{"formula": "WReS4", "sg": "Cm, No. 8", "xc": "MACE-MPA-0 (machine-learned potential)", "remark": "doubtful: it includes the strain energy of another functional's geometry", "formation energy [eV/atom]": -0.6}
{"formula": "Mn2SiGe (100) surface", "sg": "P21, No. 4", "case": "13.7 Å thick film", "xc": "LDA", "work function [eV]": 4.6}